First-principles data

| compound | symmetry | theory | remark | energy of mixing from CuBSe2 and AgBSe2 in the C2/m structure [meV/atom] |
|---|---|---|---|---|
| CuAgB2Se4 | P-1 | optB88-vdW | doubtful: it includes the strain energy of another functional's geometry | 1.347 |